Computed values

We ran DFT (PBEsol) on interstitial B at the coincidence interface of tetragonal MoSi2(110) with Si-terminated 3C-SiC(111) (one solute atom per 0.71 nm², matched at 4:9 surface cells, rotated by 0.1°, SiC strained by -2% and -2.3%) (remark: not checked against measurements; an idealized interface, with no sites tried inside the SiC) and found that its segregation energy of the most favorable segregation site, with respect to an interstitial site in bulk MoSi₂ (negative for binding) is -1.35 eV.